Simulation summary

PBEsol gives BaTeCl6 (space group No. 5) a frequency of the lowest Γ-point optical mode (negative values denote imaginary frequencies) of 23.24 cm^-1. PET-OMat-S (machine-learned potential) predicts that Cu3AuSn6 (space group No. 166) has a frequency of the lowest Γ-point optical mode (negative values denote imaginary frequencies) of 36.10 cm^-1.